First-principles data

compound  space group  theory  result
tetragonal Co1 P1 Sr1 Zn1  P4/nmm, no. 129  r2SCAN+rVV10  closest Co–P contact distance 2.20 angstrom; Zn–Zn nearest-neighbor distance 2.66 angstrom; closest Sr–P contact distance 3.09 angstrom
BaTeSe  Imm2  r2SCAN+rVV10  closest Te–Se contact distance 2.76 angstrom; Te–Te nearest-neighbor distance 3.05 angstrom; closest Ba–Se contact distance 3.26 angstrom